DFT results

RPBE//r2SCAN+rVV10 run on restructured bare (001) surface of monoclinic ZrO2 following uptake of 11.2 HBr per nm², removal of one surface atom as ZrBr4(g), surface area of 1.07 nm² per cell (remark: not checked against measurements; a rebuilt layer, which a real surface needn't reach; an upper bound) finished: E_removal (easiest site found, any ligands from the surface) = -0.48 eV
r2SCAN+rVV10 run on O-covered Au(111) at a coverage of 6.9 O atoms/nm², starting from the clean surface, removal of one surface atom as Au(g), surface area of 0.87 nm² per cell (remark: not checked against measurements; a rebuilt layer, which a real surface needn't reach; an upper bound) finished: E_removal (easiest site found, any ligands from the surface) = 4.38 eV
RPBE//r2SCAN+rVV10 run on Br-covered Ir(100) at a coverage of 6.8 Br atoms/nm², starting from the clean surface, removal of one surface atom as Ir(g), surface area of 1.18 nm² per cell (remark: not checked against measurements; an upper bound) finished: E_removal (easiest site found, any ligands from the surface) = 6.76 eV
rev-vdW-DF2//r2SCAN+rVV10 run on β-Si3N4(10-10) terminated with 4.5 NH2 and 4.5 NH per nm², at an adsorbed HCl coverage of 1.5 per nm², removal of one surface atom as NH3(g), surface area of 1.32 nm² per cell (remark: not checked against measurements; an upper bound) finished: E_removal (easiest site found, any ligands from the surface) = 0.86 eV
rev-vdW-DF2//r2SCAN+rVV10 run on initially bare ZrN(100), after adsorbing 14.3 S per nm², removal of one surface atom as Zr(g), 0.84 nm² cell (remark: not checked against measurements; a rebuilt layer, which a real surface needn't reach; an upper bound; its electronic state is in doubt; the slab may be too thin) finished: E_removal (easiest site found, any ligands from the surface) = 11.50 eV
rev-vdW-DF2//r2SCAN+rVV10 run on AlN(10-10) passivated by one OH on each outermost Al and one H on each outermost N, after replacing 6.5 OH per nm² by Br, removal of one surface atom as AlBr3(g), surface area of 0.93 nm² per cell (remark: not checked against measurements; an upper bound; the starting surface has a lower form) finished: E_removal (easiest site found, any ligands from the surface) = 4.17 eV
rev-vdW-DF2//r2SCAN+rVV10 run on initially bare Nb(110), after adsorbing 6.5 I per nm², removal of one surface atom as Nb(g), 0.92 nm² cell (remark: not checked against measurements; an upper bound) finished: E_removal (easiest site found, any ligands from the surface) = 8.45 eV
r2SCAN+rVV10 run on initially bare Ag(111), after adsorbing 4.6 S per nm², removal of one surface atom as Ag(g), 0.86 nm² cell (remark: not checked against measurements; a rebuilt layer, which a real surface needn't reach; an upper bound) finished: E_removal (easiest site found, any ligands from the surface) = 3.29 eV
r2SCAN+rVV10 run on SrO-terminated tetragonal SrTiO3 (001), bare before modification, with 2.5 O/nm² substituted by 2 Br each, removal of one surface atom as SrBr2(g), surface area of 1.21 nm² per cell (remark: not checked against measurements; a rebuilt layer, which a real surface needn't reach; an upper bound) finished: E_removal (easiest site found, any ligands from the surface) = 3.66 eV
HSE06//r2SCAN+rVV10 run on (001) face of fluorinated anatase TiO2 with terminal F at 4.7 nm⁻² and a HF coverage of 1.6 nm⁻², removal of one surface atom as TiF4(g), surface area of 1.28 nm² per cell (remark: not checked against measurements; a rebuilt layer, which a real surface needn't reach; an upper bound) finished: E_removal (easiest site found, any ligands from the surface) = 2.57 eV
RPBE//r2SCAN+rVV10 run on initially bare Si0.5Ge0.5(100)-p(2×2) with buckled dimers after adsorption of 13.1 H per nm², removal of one surface atom as GeH2(g), surface area of 1.23 nm² per cell (remark: not checked against measurements; a rebuilt layer, which a real surface needn't reach; an upper bound; one random arrangement of the alloy) finished: E_removal (easiest site found, any ligands from the surface) = 2.05 eV
rev-vdW-DF2//r2SCAN+rVV10 run on hydroxylated MgO(111) surface (13.1 bridging OH per nm²) after substitution of 13.1 OH per nm² with F, removal of one surface atom as MgF2(g), surface area of 0.92 nm² per cell (remark: not checked against measurements; an upper bound) finished: E_removal (easiest site found, any ligands from the surface) = 6.26 eV
rev-vdW-DF2//r2SCAN+rVV10 run on 4H-SiC(000-1), with one H on each top C atom, after replacing 9.2 H per nm² by Cl, removal of one surface atom as SiCl(g), 0.98 nm² cell (remark: not checked against measurements; a rebuilt layer, which a real surface needn't reach; an upper bound; on the hexagonally stacked one of this polytype's two terraces) finished: E_removal (easiest site found, any ligands from the surface) = 6.12 eV
r2SCAN+rVV10 run on α-Al2O3(0001) following HF adsorption on the bare surface to θ = 2.9 nm⁻², removal of one surface atom as AlF3(g), surface area of 1.37 nm² per cell (remark: not checked against measurements; an upper bound) finished: E_removal (easiest site found, any ligands from the surface) = 6.79 eV
r2SCAN+rVV10 run on F adsorbed on clean GaAs(110), coverage 11.8 nm⁻², removal of one surface atom as GaF(g), surface area of 1.35 nm² per cell (remark: not checked against measurements; a rebuilt layer, which a real surface needn't reach; an upper bound) finished: E_removal (easiest site found, any ligands from the surface) = 3.79 eV
r2SCAN+rVV10 run on initially bare rutile SnO2(110), after adsorbing 4.7 HBr per nm², removal of one surface atom as H2O(g), 1.29 nm² cell (remark: not checked against measurements; an upper bound; sensitive to the slab's thickness) finished: E_removal (easiest site found, any ligands from the surface) = 1.49 eV
RPBE//r2SCAN+rVV10 run on I adsorbed on clean TiN(100), coverage 1.4 nm⁻², removal of one surface atom as TiI(g), surface area of 0.71 nm² per cell (remark: not checked against measurements; an upper bound) finished: E_removal (easiest site found, any ligands from the surface) = 7.00 eV
r2SCAN+rVV10 run on H-covered Ru(10-10) at a coverage of 1.1 H atoms/nm², starting from the clean surface, removal of one surface atom as Ru(g), surface area of 0.92 nm² per cell (remark: not checked against measurements; an upper bound; its electronic state is in doubt; r2SCAN+rVV10's magnetism here may be an artefact) finished: E_removal (easiest site found, any ligands from the surface) = 7.94 eV
HSE06//r2SCAN+rVV10 run on hexagonal La2O3(0001) + 3.3 HBr/nm² (adsorbed on the bare surface), removal of one surface atom as LaBr3(g), surface area of 1.20 nm² per cell (remark: not checked against measurements; a rebuilt layer, which a real surface needn't reach; an upper bound) finished: E_removal (easiest site found, any ligands from the surface) = 7.01 eV
RPBE//r2SCAN+rVV10 run on initially bare GaN(10-10), after adsorbing 9.1 HBr per nm², removal of one surface atom as NH3(g), 0.99 nm² cell (remark: not checked against measurements; a rebuilt layer, which a real surface needn't reach; an upper bound) finished: E_removal (easiest site found, any ligands from the surface) = -0.08 eV
r2SCAN+rVV10 run on cubic TaN(100) from a bare start, with 5.2 N per nm² substituted, each by 3 Cl, removal of one surface atom as TaCl5(g), surface area of 0.77 nm² per cell (remark: not checked against measurements; a rebuilt layer, which a real surface needn't reach; an upper bound; r2SCAN+rVV10's magnetism here may be an artefact; the slab may be too thin; the starting surface has a lower form) finished: E_removal (easiest site found, any ligands from the surface) = 8.98 eV
RPBE//r2SCAN+rVV10 run on initially bare diamond(100), with symmetric dimers (2×1), after adsorbing 1.0 HCl per nm², removal of one surface atom as CCl(g), surface area of 1.01 nm² per cell (remark: not checked against measurements; an upper bound; its electronic state is in doubt; r2SCAN+rVV10's magnetism here may be an artefact) finished: E_removal (easiest site found, any ligands from the surface) = 7.72 eV
r2SCAN+rVV10 run on rearranged form of bare C54-TiSi2(001), after adsorbing 3.8 I per nm², removal of one surface atom as TiI(g), surface area of 1.57 nm² per cell (remark: not checked against measurements; a rebuilt layer, which a real surface needn't reach; an upper bound; r2SCAN+rVV10's magnetism here may be an artefact) finished: E_removal (easiest site found, any ligands from the surface) = 6.01 eV
RPBE//r2SCAN+rVV10 run on NbN(100), bare before modification, with each of 2.6 N per nm² replaced by 3 Cl, removal of one surface atom as NbCl(g), surface area of 0.78 nm² per cell (remark: not checked against measurements; an upper bound) finished: E_removal (easiest site found, any ligands from the surface) = 5.86 eV
HSE06//r2SCAN+rVV10 run on clean (2×2) adatom-reconstructed Si(111) surface, with rest atoms, after uptake of 10.4 I atoms/nm², removal of one surface atom as SiI3(g), surface area of 1.53 nm² per cell (remark: not checked against measurements; a rebuilt layer, which a real surface needn't reach; an upper bound) finished: E_removal (easiest site found, any ligands from the surface) = 0.07 eV
rev-vdW-DF2//r2SCAN+rVV10 run on Ge(100) slab with I surface coverage of 6.3 atoms per square nanometre, built from the bare p(2×2) surface with buckled dimers, removal of one surface atom as GeI4(g), surface area of 1.28 nm² per cell (remark: not checked against measurements; an upper bound) finished: E_removal (easiest site found, any ligands from the surface) = 3.81 eV
r2SCAN+rVV10 run on fluorinated m-HfO2(001), with 7.6 bridging F per nm², after adsorbing 3.8 HF per nm², removal of one surface atom as H2O(g), surface area of 1.05 nm² per cell (remark: not checked against measurements; an upper bound; the starting surface has a lower form) finished: E_removal (easiest site found, any ligands from the surface) = 2.02 eV
HSE06//r2SCAN+rVV10 run on pristine rutile GeO2(110) after adsorption of 8.4 HCl/nm², removal of one surface atom as GeCl4(g), surface area of 1.07 nm² per cell (remark: not checked against measurements; an upper bound; sensitive to the slab's thickness) finished: E_removal (easiest site found, any ligands from the surface) = -0.21 eV
r2SCAN+rVV10 run on initially bare Ta(110), after adsorbing 9.8 O per nm², removal of one surface atom as TaO2(g), 0.92 nm² cell (remark: not checked against measurements; an upper bound) finished: E_removal (easiest site found, any ligands from the surface) = 8.70 eV
RPBE//r2SCAN+rVV10 run on amorphous Ta2O5 with OH (rearranged, 0.8 HCl adsorbed per nm²), removal of one surface atom as H2O(g), surface area of 1.27 nm² per cell (remark: not checked against measurements; an upper bound; one patch of a glass that a learned potential made; the starting surface has a lower form) finished: E_removal (easiest site found, any ligands from the surface) = 0.71 eV
rev-vdW-DF2//r2SCAN+rVV10 run on Br-covered Mo(100) at a coverage of 10.1 Br atoms/nm², starting from the clean surface, removal of one surface atom as MoBr4(g), surface area of 0.79 nm² per cell (remark: not checked against measurements; an upper bound; r2SCAN+rVV10's magnetism here may be an artefact) finished: E_removal (easiest site found, any ligands from the surface) = 5.51 eV
rev-vdW-DF2//r2SCAN+rVV10 run on F-covered Rh(111) at a coverage of 24.1 F atoms/nm², starting from the clean surface, removal of one surface atom as RhF3(g), surface area of 0.75 nm² per cell (remark: not checked against measurements; a rebuilt layer, which a real surface needn't reach; an upper bound; r2SCAN+rVV10's magnetism here may be an artefact) finished: E_removal (easiest site found, any ligands from the surface) = 3.80 eV